Calculated properties

Formula & Space group & Method & Remark & Energy of mixing from Sr4SnS5 and Ba4SnS5 in the I4/m structure [meV/atom] \\
\hline
Ba$_{3}$SrSnS$_{5}$ & Cm, no. 8 & HSE06 & doubtful: it includes the strain energy of another functional's geometry & 3.881 \\